CaGa2Cl8 in C2/m, No. 12; r²SCAN+rVV10; Ga quadrupolar coupling constant C_Q (absolute value): 20.2 MHz; highest nuclear quadrupole resonance frequency of gallium: 10.1 MHz
Ba3InIr2O9 in P63/mmc; DFT (r2SCAN); atomic volume: 14.1 Å^3/atom
K2TiTeSe2 in Cmcm, No. 63; r²SCAN+rVV10; NN Ti–Se separation: 2.52 Å; NN Ti–Te separation: 2.57 Å; NN K–Se separation: 3.29 Å
Pb2CuPuO8 in C2/m, No. 12; r²SCAN+U; magnetic moment per atom: 0.00 μB per atom
SrBi(CO3)2 in C2/c, No. 15; DFT (r2SCAN); magnetic moment per atom: 0.00 μB per atom
Au5Cd8 in I-43m, No. 217; DFT (r2SCAN); DOS(E_F): 0.14 per eV per atom
MgMnGa2 in P4/mmm; DFT (r2SCAN); resistivity–mean free path product along the worst axis: 14.8 ×10⁻¹⁶ Ω m²
NpSn2F8 in C2/m, No. 12; r²SCAN+rVV10; fully spin-polarised energy range at the top of the valence band: 0.78 eV; absolute difference between majority- and minority-spin CBM energies: 0.91 eV
Hf2TiNbC4 in P2/m, No. 10; DFT (r2SCAN); resistivity–mean free path product along the worst axis: 14.0 ×10⁻¹⁶ Ω m²
Y3Pt2Au in P4/mmm, No. 123; DFT (r2SCAN); ε′(633 nm): -4.0; imaginary part of the dielectric constant at a wavelength of 633 nm: 7.4
CdGaCrO4 in Imma, No. 74; r²SCAN+U shifted to the HSE06 gap; refractive index at 589 nm for light polarized along a: 2.04; RI at 589 nm (along b): 2.09; refractive index n_c at 589 nm: 2.06
NiCoO3 in P-1; r²SCAN+U; effective electron mass at 18° to the [11−1] direction: 2.8 m_e; effective electron mass at 18° to the [111] direction: 4.6 m_e; electron effective mass at 18° from the b axis: 5.4 m_e